According to r²SCAN, Cu2Mg7O9 (P-1) (at 600 K) has a phononic part of the thermal conductivity for heat flow along the crystallographic a axis of 6.6 W m-1 K-1, a lattice thermal conductivity along the b axis of 5.4 W m-1 K-1 and a lattice thermal conductivity along the c axis of 5.8 W m-1 K-1.
According to r2SCAN+rVV10, orthorhombic Ge2SeS (#26) has a √⟨u_a²⟩ of S at 298 K of 0.104 Å, an rms displacement of S along the b axis at 298 K of 0.126 Å and a root-mean-square displacement of sulfur along the c axis at 298 K of 0.117 Å.
At the HSE06+SOC level, electrons in the conduction band of tetragonal silver(I) periodate (#88) shows a 900 K Seebeck coefficient when doped to 1e+18 carriers per cubic centimeter of -516 μV/K, a 900 K Seebeck coefficient when doped to 1e+19 carriers per cubic centimeter of -320 μV/K and a 900 K Seebeck coefficient when doped to 1e+20 carriers per cubic centimeter of -142 μV/K.
At the r2SCAN+SOC level, electrons in the conduction band of tetragonal Na5CuO2S (#123) shows a peak thermoelectric power factor per relaxation time at room temperature for a thermopower magnitude of 100 μV/K or more of 3.2 ×10¹⁰ W/(m K² s) and a peak thermoelectric power factor per relaxation time at 600 K for a thermopower magnitude of 100 μV/K or more of 16 ×10¹⁰ W/(m K² s).